First-principles data

isolated neutral Ne–Br diatomic system, lowest-energy state found, classical scattering from the repulsive branch, as a function of c.m. collision energy
functional: scalar-relativistic MP2
remark: not checked against measurements
momentum transfer cross-section σmt at a collision energy of 100 eV: 2.85 Å²
momentum transfer cross-section σmt at a collision energy of 300 eV: 1.70 Å²
momentum transfer cross-section σmt at a collision energy of 1000 eV: 0.829 Å²
momentum transfer cross-section σmt at a collision energy of 3000 eV: 0.374 Å²

isolated neutral Cr–Kr diatomic system, lowest-energy state found, classical scattering from the repulsive branch, as a function of c.m. collision energy
functional: scalar-relativistic MP2
remark: not checked against measurements; less sure, as one determinant describes the pair poorly
momentum transfer cross-section σmt at a collision energy of 100 eV: 4.03 Å²
momentum transfer cross-section σmt at a collision energy of 300 eV: 2.44 Å²
momentum transfer cross-section σmt at a collision energy of 1000 eV: 1.27 Å²

isolated neutral Cl–Ta diatomic system, lowest-energy state found, classical scattering from the repulsive branch, as a function of c.m. collision energy
functional: scalar-relativistic LDA
remark: not checked against measurements
momentum transfer cross-section σmt at a collision energy of 100 eV: 4.06 Å²
momentum transfer cross-section σmt at a collision energy of 300 eV: 2.53 Å²
momentum transfer cross-section σmt at a collision energy of 1000 eV: 1.35 Å²
momentum transfer cross-section σmt at a collision energy of 3000 eV: 0.696 Å²

isolated neutral Ba–Os diatomic system, lowest-energy state found, classical scattering from the repulsive branch, as a function of c.m. collision energy
functional: scalar-relativistic CCSD(T)
remark: not checked against measurements
momentum transfer cross-section σmt at a collision energy of 100 eV: 5.59 Å²